Formula  Functional  Nitrogen-silicon distance in the activated complex (bond being broken) [Å]  Magnitude of the TS imaginary frequency with the slab atoms held fixed [1/cm]  net Bader charge of the adsorbate at the transition state [e]  Zero-point energy contribution to the forward activation barrier [eV]
bond scission in SiHN(CH3)2* giving N(CH3)2* and SiH* on C49-TiSi2(021) terminated by Si atoms (lattice constants a < c < b)  rev-vdW-DF2  2.36  127  -0.73  -0.04